Q: What does ωB97X-D3(BJ) give for the reactant-side complex (gas-phase protolysis, RhCl3 + CH3CH2OH → Rh(CH3CH2O)Cl2 + HCl) (multiplicity = 1)?
A: The r_H–Cl (bond formed during the reaction) is 2.52 Å and the MBO(H–Cl) for the bond formed during the reaction is 0.04.

Q: What does ωB97X-V give for the ReCl5···SiH4 precursor complex on the gas-phase silylation pathway to Re(SiH3)Cl4 + HCl (on the triplet surface)?
A: The r_H–Cl (bond formed during the reaction) is 2.65 Å and the MBO(H–Cl) for the bond formed during the reaction is 0.00.

Q: What does ωB97X-D3(BJ) give for the reactant complex of the gas-phase protolysis Sn(NH2)Cl + NH3 → Sn(NH2)2 + HCl (singlet)?
A: The r_H–Cl (bond formed during the reaction) is 2.77 Å and the MBO(H–Cl) for the bond formed during the reaction is 0.03.

Task: estimate the ωB97X-D3(BJ) result for the transition state of the gas-phase protolysis NbCl5 + HBr → NbBrCl4 + HCl (singlet path).
Answer: length of the forming H–Cl bond 1.59 Å and Mayer bond order (MBO) of the H–Cl bond being formed 0.40

Q: What does ωB97X-D3(BJ) give for the reactant-side complex (gas-phase protolysis, RhCl(PF3)2 + H2O2 → Rh(OOH)(PF3)2 + HCl) (multiplicity = 1)?
A: The r_H–Cl (bond formed during the reaction) is 2.14 Å and the MBO(H–Cl) for the bond formed during the reaction is 0.12.

Q: What does ωB97X-D3(BJ) give for the transition state of the gas-phase protolysis RuCl2(CO)3 + N2H4 → Ru(NH2NH)Cl(CO)3 + HCl (singlet path, step 2 of 2)?
A: The r_H–Cl (bond formed during the reaction) is 1.28 Å and the MBO(H–Cl) for the bond formed during the reaction is 0.95.

Task: estimate the ωB97X-D3(BJ) result for the protonolysis reaction MoH2(O)Cl2(g) + H2(g) → MoH3(O)Cl(g) + HCl(g).
Answer: new H–Cl bond length in the second product 1.28 Å and H–Cl Mayer bond order in the second product (new bond) 0.99

Task: estimate the ωB97X-D3(BJ) result for the IrCl3 + N2H4 → Ir(NH2NH)Cl2 + HCl TS (protolysis, gas phase) (step 2 of 2 on the triplet surface).
Answer: r_H–Cl (bond formed during the reaction) 1.67 Å and MBO(H–Cl) for the bond formed during the reaction 0.47